DFT results

At the r2SCAN on r2SCAN+rVV10 geometries level, a Cl atom (bonded to 3 W of the surface; one of 3 alike) of reacted WOCl4 (split into ClOW (on W) and 3 × Cl (on W)) on clean W(110) (adsorbed at an areal density of 0.88/nm²) (remark: other products may be lower) shows a Bader charge of Cl (ground state) of -0.64 e, a Bader charge of Cl (with the core hole, counting its charge) of -0.13 e and an adsorbate's gain of Bader electrons with the core hole (which overstates the charge transfer) of 0.56.

According to r2SCAN on r2SCAN+rVV10 geometries, a Cl atom (bonded to Si) of intact adsorbed SiHCl3 on (-111)-oriented monoclinic ZrO₂ after surface hydroxylation (4.5 × 10¹⁴ OH/cm² in bridging sites) (adsorbed at an areal density of 0.75/nm²) (remark: at best metastable, as a reacted form is lower; a bond of the surface opens) has a Bader charge of Cl (ground state) of -0.76 e, a Bader charge of Cl (with the core hole, counting its charge) of 0.02 e and an adsorbate's gain of Bader electrons with the core hole (which overstates the charge transfer) of 0.18.